silicon, substitutional Ag impurity, charge +1, spin 1, about Cs symmetry, nucleus: Si with 4 Si at 2.35 to 2.36 Å, 3.75 Å from the atom with the most spin, mean of 2 alike by PBEsol on HSE06 geometries (remark: the ground state is unsure) -> atomic spin population (Voronoi partitioning) 0.035 electrons
beta-silicon nitride, defect pair of Si-site Hf and Si-site Hf, charge -1, spin 1/2, about C1 symmetry, nucleus: Si with 4 N at 1.67 to 1.76 Å, 2.99 Å from the atom with the most spin by r2SCAN on HSE06 geometries -> atomic spin population (Voronoi partitioning) 0.007 electrons
rutile germanium dioxide, Ge-site Cd, charge -1, spin 1/2, about D2h symmetry, nucleus: Ge with 6 O at 1.87 to 1.91 Å, 5.76 Å from the atom with the most spin, mean of 2 alike by r2SCAN on HSE06 geometries -> atomic spin population (Voronoi partitioning) 0.000 electrons
beta-silicon carbide, Si self-interstitial, 3C polytype, charge +2, spin 1, about C3v symmetry, nucleus: Si with 4 C at 1.82 to 2.01 Å and 1 Si at 2.38 Å, 2.38 Å from the atom with the most spin, mean of 3 alike by PBEsol on HSE06 geometries (remark: the ground state is unsure; the cell is far too small for this state) -> atomic spin population (Voronoi partitioning) 0.031 electrons
zircon-type hafnium silicate, defect pair of Hf-site La and Hf-site La, charge -1, spin 1/2, about C2h symmetry, nucleus: La with 8 O at 2.27 to 2.50 Å, part of the defect, 2.33 Å from the atom with the most spin, mean of 2 alike by PBEsol on HSE06 geometries -> atomic spin population (Voronoi partitioning) 0.017 electrons
HZO in Pc, defect pair of Hf-site La and Hf-site W, polar orthorhombic phase, Hf and Zr in alternate (001) planes, charge -1, spin 1, about C1 symmetry, nucleus: O with 1 W at 2.07 Å, 1 Hf at 2.14 Å and 1 Zr at 2.15 Å, 2.07 Å from the atom with the most spin by r2SCAN on HSE06 geometries -> atomic spin population (Voronoi partitioning) 0.066 electrons
HfO2 in Pca21, Mg on Hf's site next to a vacancy of O, charge +1, spin 1/2, on the O site with 3 Hf at a mean 2.10 Å, about C1 symmetry, nucleus: Hf with 7 O at 2.09 to 2.21 Å, 2.14 Å from the atom with the most spin by DD-PBE0 on HSE06 geometries (remark: this charge is never the stable one; the electron may be partly the host's own) -> atomic spin population (Voronoi partitioning) -0.011 electrons
zinc-blende SiGe in F-43m, interstitial vanadium, an ordered alloy, charge +1, spin 2, about Td symmetry, nucleus: Si with 4 Ge at 2.40 Å, 6.06 Å from the atom with the most spin, mean of 12 alike by PBEsol on HSE06 geometries (remark: the ground state is unsure; not a gapped ground state in this method) -> atomic spin population (Voronoi partitioning) 0.013 electrons
α-Al2O3 in R-3c, Y on Al's site next to Zn on Al's site, charge 0, spin 1/2, about C1 symmetry, nucleus: Y with 8 O at 2.07 to 3.04 Å, part of the defect, 4.19 Å from the atom with the most spin by HSE06 -> atomic spin population (Voronoi partitioning) 0.007 electrons, PAW-sphere s spin population of the atom 0.001 electrons, p-orbital spin population in the atom's PAW sphere 0.011 electrons, integrated d spin density inside the atomic PAW sphere 0.008 electrons, f component of the site's PAW-sphere spin magnetisation 0.002 electrons
zinc oxide, defect pair of Zn-site Ag and Zn-site Si, charge +2, spin 1/2, about C1 symmetry, nucleus: Ag with 3 O at 2.06 to 2.13 Å, part of the defect and with the most spin by HSE06 -> atomic spin population (Voronoi partitioning) 0.417 electrons, PAW-sphere s spin population of the atom -0.005 electrons, p-orbital spin population in the atom's PAW sphere 0.005 electrons, integrated d spin density inside the atomic PAW sphere 0.399 electrons
baddeleyite (zirconia), defect pair of Zr-site Sr and an O vacancy defect, charge -1, spin 1/2, on the O site with 3 Zr at a mean 2.09 Å, about C1 symmetry, nucleus: Zr with 7 O at 2.04 to 2.29 Å, 3.53 Å from the atom with the most spin by HSE06 -> atomic spin population (Voronoi partitioning) 0.006 electrons, PAW-sphere s spin population of the atom 0.002 electrons, integrated d spin density inside the atomic PAW sphere 0.003 electrons
gallium nitride, defect pair of Ga-site Si and a N self-interstitial, charge +1, spin 1/2, about Cs symmetry, nucleus: Ga with 4 N at 1.96 Å, 2.9 Å from the atom with the most spin by PBEsol on HSE06 geometries -> atomic spin population (Voronoi partitioning) 0.003 electrons
germanium, defect pair of a substitutional Bi impurity and a substitutional P impurity, at the measured lattice, charge +1, spin 1/2, about Cs symmetry, nucleus: Ge with 3 Ge at 2.43 Å and 1 Bi at 2.70 Å, 4.48 Å from the atom with the most spin by HSE06 (remark: this charge is never the stable one) -> atomic spin population (Voronoi partitioning) 0.069 electrons, PAW-sphere s spin population of the atom 0.002 electrons, p-orbital spin population in the atom's PAW sphere 0.032 electrons, integrated d spin density inside the atomic PAW sphere 0.001 electrons
MgO in Fm-3m, Cu on Mg's site, charge +1, spin 1, about Oh symmetry, nucleus: Mg with 6 O at 2.08 to 2.11 Å, 2.98 Å from the atom with the most spin, mean of 12 alike by HSE06 -> atomic spin population (Voronoi partitioning) -0.002 electrons
ZrSiO4 in I41/amd, La on Zr's site next to a vacancy of O, charge -2, spin 1/2, about Cs symmetry, nucleus: Si with 3 O at 1.69 to 1.72 Å, 3.03 Å from the atom with the most spin by PBEsol on HSE06 geometries -> atomic spin population (Voronoi partitioning) 0.097 electrons
α-quartz SiO2 in P3221, Tc on Si's site, charge +1, spin 1, about C2 symmetry, nucleus: Si with 4 O at 1.59 to 1.66 Å, 3.23 Å from the atom with the most spin, mean of 2 alike by PBEsol on HSE06 geometries -> atomic spin population (Voronoi partitioning) 0.009 electrons
bixbyite In2O3 in Ia-3, P on O's site, charge +2, spin 1/2, about C1 symmetry, nucleus: P with 1 O at 1.61 Å and 3 In at 2.36 to 2.74 Å, part of the defect and with the most spin by r2SCAN on HSE06 geometries (remark: this charge is never the stable one) -> atomic spin population (Voronoi partitioning) 0.577 electrons
aluminum nitride, Al-site Fe, charge +1, spin 2, about C3v symmetry, nucleus: Fe with 4 N at 1.89 to 1.91 Å, part of the defect and with the most spin by r2SCAN on HSE06 geometries -> atomic spin population (Voronoi partitioning) 3.442 electrons
gallium phosphide, Ga-site Ta, charge 0, spin 1, about Td symmetry, nucleus: P with 3 Ga at 2.37 Å and 1 Ta at 2.42 Å, 2.42 Å from the atom with the most spin, mean of 4 alike by PBEsol on HSE06 geometries -> atomic spin population (Voronoi partitioning) 0.059 electrons